Simulation summary

| Formula | Case | experimental value | Functional | Result |
|---|---|---|---|---|
| magnetite (Fe3O4) | [001] axis strained uniaxially by +2% | unstrained Fe3O4 (magnetite, Fd-3m): saturation moment per atom 0.57 μB (approximate value) | DFT-LDA | net magnetic moment μ 0.57 μB/atom |
| laurite (RuS2) | - | - | PET-OMat-S (machine-learned potential) | VRH shear modulus G 113.1 GPa; Young's modulus (Voigt–Reuss–Hill average) 275.7 GPa; elastic modulus C11 390.2 GPa; elastic modulus C12 50.11 GPa; elastic modulus C44 85.60 GPa; Poisson's ratio ν_H in the Hill approximation 0.219 |